Relaxed structures from a DFT study of Sb on P's site at the In core of the 30° Shockley partial in InP (F-43m)

They can include metastable forms and reference structures, such as a clean host or a free molecule. Learned potentials proposed many of the starting structures, and made any amorphous part.

The defect in the dipole's cell (In288P287Sb), relaxed in r2SCAN:
576
Lattice="22.3452 -20.4671 0.9988 21.172 20.4671 -0.9253 0 0 16.707" pbc="T T T"
P 13.016 9.77 -0.389
P 27.513 9.778 -0.253
In 15.441 10.627 -0.268
In 29.91 10.637 -0.333
P 17.895 6.387 -0.224
P 25.143 6.374 -0.189
In 20.313 7.228 -0.188
In 27.549 7.223 -0.25
P 20.285 9.783 -0.204
In 22.698 10.629 -0.199
P 15.471 13.188 -0.242
P 22.702 13.185 -0.16
In 17.895 14.039 -0.162
In 25.106 14.038 -0.196
In 25.217 3.818 -0.126
P 25.136 16.592 -0.112
In 15.858 0.439 0.035
In 22.938 0.414 0.033
P 17.992 16.595 -0.046
In 20.408 17.472 -0.044
P 13.521 -0.482 0.141
In 13.547 -3.037 0.294
In 27.961 -2.978 0.258
P 30.534 -7.222 0.393
P 32.988 -3.713 0.417
In 11.177 -6.571 0.486
In 32.948 -6.297 0.49
P 11.227 -4.055 0.495
In 33.54 0.615 0.483
P 8.738 -7.287 0.624
In 6.351 -3.005 0.741
In 35.466 -2.936 0.837
P 6.399 -0.442 0.875
In 4.066 0.472 0.995
P 42.98 -0.438 1.113
In 40.585 0.424 1.194
P 4.412 3.006 1.246
P 35.789 -0.44 1.265
In 6.863 3.836 1.306
P 6.925 6.392 1.422
In 35.915 3.899 1.492
P 9.978 -0.64 1.632
P 35.978 6.447 1.55
In 9.363 7.207 1.619
P 11.894 2.919 1.72
P 33.578 2.998 1.696
In 31.15 7.286 1.724
P 31.131 9.832 1.743
In 11.798 10.673 1.667
In 14.305 3.82 1.848
P 14.249 6.375 1.771
P 28.759 6.404 1.839
P 16.659 9.783 1.831
In 26.311 10.63 1.841
In 28.816 3.846 1.883
P 21.523 6.377 1.907
In 16.672 7.226 1.856
In 23.934 7.225 1.896
P 23.904 9.781 1.885
In 19.078 10.629 1.886
P 19.099 13.186 1.926
P 26.307 13.185 1.877
In 21.512 14.043 1.939
P 19.181 2.975 1.956
P 26.423 2.973 1.968
In 21.593 3.823 1.972
P 21.583 16.6 2.037
In 23.99 17.47 2.005
P 24.17 -0.438 2.122
P 31.548 -0.329 2.093
In 12.246 0.408 2.144
In 19.341 0.426 2.135
In 26.571 0.418 2.094
P 16.942 -0.431 2.185
P 19.54 -17.48 2.297
In 21.945 -16.616 2.251
P 22.011 -14.058 2.336
In 24.426 -13.206 2.342
In 21.994 -6.391 2.341
P 21.917 -3.837 2.267
In 17.097 -2.983 2.298
In 24.327 -2.989 2.28
In 17.207 -13.188 2.393
P 17.205 -10.635 2.426
P 24.45 -10.646 2.372
In 19.612 -9.791 2.376
In 26.871 -9.797 2.417
P 19.583 -7.236 2.359
P 26.864 -7.237 2.386
In 14.751 -6.407 2.449
P 14.705 -3.85 2.409
P 29.25 -3.813 2.354
In 31.658 -2.852 2.41
In 29.287 -6.372 2.458
In 9.966 -3.104 2.478
P 31.73 -10.684 2.563
In 12.375 -9.821 2.569
P 12.356 -7.271 2.611
P 34.166 -7.219 2.601
In 7.535 -6.437 2.719
In 36.601 -6.404 2.835
P 7.564 -3.885 2.777
In 7.831 0.431 2.804
P 36.663 -3.845 2.932
In 39.102 -2.991 3.025
P 2.99 -0.438 3.106
In 0.604 0.438 3.169
P 39.345 -0.439 3.259
In 36.953 0.459 3.329
P 8.139 2.931 3.377
P 37.11 3.012 3.561
In 10.596 3.725 3.747
In 32.376 3.901 3.731
P 10.588 6.309 3.729
In 34.767 7.256 3.653
P 32.354 6.452 3.796
In 13.005 7.212 3.837
P 13.01 9.785 3.774
In 29.924 10.66 3.838
In 27.546 7.249 3.922
P 27.521 9.803 3.923
In 15.435 10.635 3.908
P 15.462 13.199 3.935
P 15.528 2.963 3.971
P 30.009 2.995 3.977
In 17.953 3.815 4.03
In 25.208 3.829 4.041
P 17.89 6.372 3.955
P 25.145 6.385 3.984
In 20.309 7.22 3.991
P 20.291 9.777 3.973
In 22.704 10.632 3.978
P 22.721 13.191 4.015
In 17.886 14.043 4.011
In 25.129 14.051 3.981
In 30.158 0.433 4.06
P 22.807 2.973 4.068
P 17.953 16.602 4.108
P 25.205 16.613 4.061
In 20.374 17.464 4.127
P 20.571 -0.439 4.209
P 27.765 -0.437 4.207
In 15.658 0.42 4.237
In 22.962 0.422 4.192
P 23.139 -17.471 4.338
In 25.558 -16.609 4.342
In 20.705 -2.99 4.347
In 18.342 -16.615 4.396
P 25.632 -14.052 4.435
In 20.803 -13.202 4.43
P 23.21 -7.238 4.436
In 18.373 -6.399 4.45
P 18.307 -3.845 4.381
P 25.564 -3.837 4.379
In 27.986 -2.984 4.408
P 13.219 -0.439 4.37
P 18.395 -14.054 4.473
In 28.057 -13.206 4.502
P 20.816 -10.644 4.463
P 28.092 -10.645 4.518
In 15.997 -9.806 4.525
In 23.231 -9.796 4.457
P 15.971 -7.253 4.519
In 25.629 -6.394 4.461
P 32.973 -3.746 4.532
In 13.475 -2.989 4.476
P 13.598 -10.666 4.622
In 30.519 -9.795 4.631
P 30.529 -7.222 4.568
In 11.114 -6.361 4.672
In 32.952 -6.328 4.661
P 11.058 -3.769 4.689
P 8.733 -7.255 4.8
In 6.445 -2.998 4.908
In 35.418 -2.998 5.012
P 6.75 -0.439 4.998
In 4.306 0.43 5.138
P 42.896 -0.444 5.295
P 35.715 -0.445 5.41
In 40.51 0.433 5.364
P 4.453 2.985 5.412
In 6.89 3.819 5.463
P 6.937 6.381 5.585
In 35.979 3.906 5.677
P 35.968 6.45 5.742
In 33.536 0.667 5.816
In 9.368 7.207 5.787
In 11.8 10.671 5.841
P 11.844 2.883 5.926
P 33.555 3.147 5.876
P 14.237 6.35 5.942
In 31.143 7.28 5.886
P 31.129 9.828 5.911
In 14.277 3.788 6.033
In 28.787 3.861 6.037
P 28.748 6.412 6.006
In 16.661 7.214 6.03
P 16.655 9.775 6
In 26.308 10.624 6.022
P 19.187 2.973 6.131
P 26.402 2.976 6.136
In 21.597 3.822 6.149
P 21.525 6.376 6.084
In 23.935 7.223 6.074
P 23.903 9.777 6.064
In 19.076 10.625 6.057
P 19.102 13.183 6.089
P 26.301 13.177 6.062
In 21.516 14.042 6.107
P 31.358 -0.436 6.228
P 21.593 16.6 6.186
In 23.999 17.479 6.155
P 16.962 -0.441 6.282
P 24.137 -0.443 6.3
In 19.353 0.424 6.269
In 26.527 0.422 6.261
In 21.932 -16.611 6.431
P 21.909 -3.842 6.446
In 24.317 -2.993 6.443
P 19.523 -17.476 6.478
P 22.003 -14.054 6.513
In 24.417 -13.197 6.52
P 24.446 -10.641 6.549
P 19.577 -7.24 6.543
In 21.989 -6.396 6.52
P 14.705 -3.861 6.536
P 29.241 -3.818 6.531
In 17.096 -2.993 6.457
In 17.204 -13.189 6.574
P 17.199 -10.637 6.612
In 19.608 -9.795 6.556
In 26.869 -9.798 6.598
P 26.861 -7.237 6.563
In 14.755 -6.416 6.605
In 29.284 -6.383 6.637
In 31.683 -2.981 6.57
In 12.105 0.4 6.566
P 31.732 -10.685 6.736
In 12.372 -9.829 6.7
P 12.357 -7.28 6.699
P 34.163 -7.22 6.782
In 7.529 -6.45 6.909
In 9.931 -3.104 6.919
In 36.595 -6.393 7.015
P 7.533 -3.904 7
P 36.641 -3.826 7.123
In 39.091 -2.999 7.199
P 3.016 -0.426 7.189
In 7.691 0.447 7.23
In 0.621 0.438 7.278
P 39.283 -0.44 7.433
In 36.894 0.454 7.576
P 8.096 2.965 7.579
P 9.938 -0.631 7.745
P 37.095 3.007 7.764
In 34.758 7.288 7.846
In 10.565 3.742 7.942
P 10.579 6.319 7.907
P 13.019 9.767 7.936
In 32.334 3.926 8.003
P 32.346 6.471 7.968
In 13.005 7.2 8.007
In 29.91 10.637 8.011
P 15.557 2.971 8.145
P 29.968 3.031 8.134
P 17.897 6.385 8.13
In 27.542 7.227 8.108
P 27.511 9.781 8.103
In 15.439 10.634 8.077
P 15.47 13.198 8.1
P 22.803 2.967 8.25
In 17.969 3.834 8.203
In 25.207 3.822 8.227
P 25.138 6.376 8.165
In 20.315 7.226 8.168
P 20.287 9.781 8.15
In 22.7 10.627 8.157
P 22.704 13.183 8.193
In 17.898 14.04 8.177
In 25.109 14.036 8.159
P 25.139 16.59 8.239
In 30.095 0.495 8.256
P 17.997 16.599 8.252
In 20.413 17.472 8.286
P 20.522 -0.436 8.393
P 27.731 -0.439 8.35
In 15.861 0.439 8.391
In 22.923 0.413 8.374
P 23.147 -17.473 8.501
In 25.568 -16.613 8.499
P 25.536 -3.847 8.544
In 20.694 -2.987 8.525
P 13.524 -0.483 8.495
In 18.332 -16.617 8.58
P 25.634 -14.056 8.6
In 20.797 -13.207 8.609
P 20.814 -10.65 8.64
In 23.227 -9.802 8.636
P 23.206 -7.246 8.613
In 18.36 -6.393 8.629
In 25.624 -6.402 8.639
P 18.288 -3.836 8.56
In 13.548 -3.038 8.649
In 27.943 -2.987 8.572
P 18.388 -14.058 8.653
In 28.063 -13.223 8.669
P 28.092 -10.658 8.693
In 15.983 -9.795 8.705
P 15.952 -7.239 8.701
P 30.527 -7.234 8.746
P 32.981 -3.752 8.697
P 13.571 -10.625 8.801
In 30.52 -9.809 8.808
In 11.177 -6.573 8.84
In 32.948 -6.336 8.849
P 11.228 -4.056 8.851
P 8.738 -7.287 8.975
In 6.354 -3.006 9.094
In 35.425 -2.911 9.216
P 6.405 -0.443 9.226
In 4.073 0.47 9.344
P 42.952 -0.434 9.442
In 40.55 0.426 9.504
P 35.588 -0.374 9.617
P 4.414 3.004 9.599
In 6.865 3.831 9.659
P 6.924 6.385 9.775
In 35.909 3.893 9.873
P 35.964 6.441 9.913
P 9.981 -0.641 9.988
In 9.362 7.198 9.971
In 11.811 10.633 10.006
P 11.895 2.919 10.073
P 33.516 3.103 10.06
P 14.247 6.377 10.12
In 31.137 7.295 10.068
P 31.127 9.839 10.089
In 14.305 3.821 10.2
P 28.755 6.394 10.19
In 16.671 7.226 10.207
P 16.656 9.784 10.176
P 23.904 9.779 10.243
In 19.076 10.631 10.236
In 26.312 10.627 10.2
P 26.306 13.183 10.234
P 31.236 -0.383 10.328
P 19.184 2.974 10.313
P 26.413 2.972 10.319
In 21.597 3.82 10.332
In 28.809 3.836 10.27
P 21.525 6.376 10.264
In 23.936 7.222 10.257
P 19.098 13.189 10.27
In 21.512 14.045 10.288
In 26.526 0.417 10.43
P 21.579 16.603 10.376
In 23.988 17.469 10.353
P 16.946 -0.43 10.542
P 24.138 -0.448 10.465
In 12.248 0.408 10.498
In 19.347 0.425 10.493
P 19.531 -17.483 10.646
In 21.939 -16.62 10.6
P 21.915 -3.842 10.618
In 24.326 -2.997 10.628
In 31.527 -2.884 10.587
P 22.003 -14.062 10.688
In 24.419 -13.213 10.694
P 24.44 -10.655 10.725
In 19.606 -9.797 10.73
P 26.849 -7.253 10.74
P 19.577 -7.242 10.712
In 21.988 -6.397 10.694
P 29.163 -3.847 10.685
In 17.099 -2.983 10.654
In 17.197 -13.193 10.752
P 17.198 -10.64 10.781
In 26.86 -9.812 10.771
In 14.751 -6.407 10.803
In 29.274 -6.406 10.812
P 14.707 -3.85 10.764
In 9.965 -3.105 10.833
In 33.505 0.65 10.828
P 31.73 -10.696 10.917
In 12.374 -9.821 10.925
P 34.186 -7.27 10.937
P 12.356 -7.271 10.966
In 7.534 -6.438 11.071
P 7.563 -3.886 11.132
In 36.607 -6.398 11.184
In 7.831 0.428 11.159
P 36.72 -3.835 11.254
In 39.155 -3.008 11.345
P 2.986 -0.439 11.447
In 0.599 0.436 11.497
P 39.37 -0.455 11.579
In 36.981 0.403 11.676
P 8.139 2.927 11.732
P 37.101 2.978 11.914
In 34.77 7.261 12.028
In 10.595 3.722 12.101
P 10.586 6.305 12.084
P 13.009 9.775 12.133
In 32.374 3.987 12.168
P 32.338 6.517 12.153
In 13.005 7.204 12.192
In 29.923 10.661 12.191
P 15.528 2.967 12.326
P 30.026 2.967 12.33
P 17.888 6.374 12.308
P 25.151 6.378 12.342
In 20.307 7.223 12.346
In 27.555 7.235 12.287
P 20.287 9.781 12.327
P 27.523 9.792 12.28
In 15.434 10.627 12.255
In 22.701 10.634 12.333
P 15.468 13.189 12.276
In 25.125 14.053 12.335
P 22.817 2.97 12.428
In 17.954 3.817 12.385
In 25.221 3.82 12.411
P 22.716 13.195 12.369
In 17.891 14.041 12.361
P 25.195 16.615 12.416
P 27.673 -0.455 12.549
In 30.054 0.38 12.463
P 17.968 16.597 12.456
In 20.384 17.463 12.476
P 20.579 -0.439 12.569
In 15.661 0.423 12.592
In 22.973 0.418 12.56
P 23.134 -17.475 12.685
In 18.322 -16.62 12.744
In 25.553 -16.616 12.692
P 25.549 -3.851 12.734
P 18.312 -3.844 12.735
In 20.713 -2.991 12.703
P 13.222 -0.437 12.724
P 18.389 -14.06 12.826
P 25.624 -14.061 12.787
In 20.797 -13.208 12.783
P 20.811 -10.649 12.816
In 23.225 -9.802 12.811
P 23.202 -7.246 12.79
In 18.375 -6.398 12.804
In 25.621 -6.406 12.818
In 13.476 -2.988 12.83
In 27.966 -2.989 12.779
In 28.048 -13.223 12.854
P 28.075 -10.665 12.871
In 15.999 -9.802 12.882
P 15.973 -7.25 12.874
P 30.505 -7.265 12.925
Sb 33.016 -3.696 12.856
P 13.601 -10.661 12.979
In 30.501 -9.829 12.985
In 32.957 -6.48 13.023
In 11.114 -6.36 13.027
P 11.059 -3.769 13.044
P 8.732 -7.254 13.153
In 6.438 -3 13.262
In 35.663 -2.899 13.403
P 6.741 -0.44 13.351
In 4.295 0.427 13.489
P 42.917 -0.446 13.629
In 40.538 0.436 13.69
In 33.556 0.633 13.693
P 35.888 -0.401 13.843
P 4.447 2.982 13.765
In 6.886 3.814 13.817
P 6.933 6.375 13.939
In 35.951 3.871 14.04
P 35.978 6.429 14.099
In 9.365 7.199 14.143
P 33.545 3.135 14.238
In 11.804 10.644 14.215
P 11.842 2.884 14.281
P 14.233 6.353 14.303
In 31.134 7.3 14.26
P 31.126 9.843 14.269
In 14.275 3.79 14.389
In 28.837 3.82 14.42
P 21.526 6.376 14.437
P 28.757 6.384 14.366
In 16.658 7.215 14.384
In 23.938 7.221 14.428
P 16.651 9.776 14.354
P 23.902 9.777 14.417
In 19.072 10.628 14.412
In 26.309 10.623 14.374
P 19.097 13.187 14.449
P 26.299 13.177 14.415
P 19.189 2.975 14.485
P 26.43 2.972 14.502
In 21.601 3.821 14.505
In 21.511 14.046 14.463
In 23.99 17.48 14.514
P 16.967 -0.439 14.637
P 31.341 -0.355 14.56
In 19.36 0.425 14.628
P 21.582 16.605 14.551
P 24.155 -0.443 14.672
In 26.55 0.419 14.659
P 19.52 -17.474 14.82
In 21.928 -16.613 14.778
P 21.917 -3.84 14.804
In 17.099 -2.99 14.81
In 24.328 -2.994 14.809
P 22.003 -14.056 14.865
In 17.203 -13.193 14.93
In 24.416 -13.199 14.873
P 24.444 -10.643 14.903
In 19.61 -9.794 14.911
P 19.579 -7.239 14.897
P 26.861 -7.239 14.917
In 21.991 -6.395 14.876
P 14.708 -3.859 14.889
P 29.209 -3.817 14.908
In 12.103 0.4 14.919
P 17.202 -10.638 14.966
In 26.866 -9.799 14.952
In 14.757 -6.413 14.96
In 29.287 -6.379 14.995
P 31.729 -10.695 15.093
In 12.374 -9.824 15.057
P 12.359 -7.276 15.053
In 31.597 -2.855 15.057
P 34.175 -7.258 15.166
In 7.528 -6.452 15.264
In 9.928 -3.104 15.272
In 36.609 -6.423 15.363
P 7.53 -3.905 15.354
P 36.727 -3.871 15.504
P 3.01 -0.425 15.545
In 39.152 -3.008 15.578
In 0.613 0.438 15.634
In 7.684 0.446 15.584
P 39.431 -0.461 15.793
P 8.093 2.964 15.934
In 37.063 0.413 15.956
P 9.934 -0.63 16.096
P 37.121 2.987 16.115
In 34.767 7.293 16.192
In 10.563 3.741 16.298
P 10.577 6.318 16.264
P 32.354 6.492 16.325
In 32.405 3.947 16.386
In 13.002 7.202 16.373
P 15.556 2.972 16.498
P 30.032 3.009 16.521
P 22.81 2.968 16.604
In 17.967 3.836 16.554
P 27.799 -0.429 16.738
In 30.209 0.45 16.724
P 20.533 -0.432 16.752
P 23.142 -17.472 16.853
In 18.335 -16.616 16.933
In 25.564 -16.612 16.852
P 18.292 -3.833 16.914
P 25.55 -3.839 16.916
In 20.697 -2.983 16.879
P 18.4 -14.057 17.004
P 25.635 -14.055 16.953
In 20.805 -13.204 16.963
In 28.063 -13.218 17.022
P 28.095 -10.653 17.045
P 20.819 -10.646 16.994
In 23.231 -9.797 16.991
P 23.213 -7.241 16.968
In 18.363 -6.389 16.982
In 25.631 -6.395 16.994
In 15.988 -9.791 17.058
P 15.956 -7.235 17.054
P 13.578 -10.619 17.153
In 30.522 -9.797 17.159
